Computed values

At the SevenNet-0 (machine-learned potential) level, LaScY2O6 [R3] shows a mean atomic volume of 15 Å^3/atom. According to GGA-PBE, LaIr2As2 [P4/nmm, No. 129] has a mean atomic volume of 19 Å^3/atom. At the SevenNet-0 (machine-learned potential) level, TiZrO4 [P2_1/c, No. 14] shows a mean atomic volume of 12 Å^3/atom. At the GGA-PBEsol level, Cd2MgSeTe2 [P3m1, No. 156] shows a mean atomic volume of 31 Å^3/atom.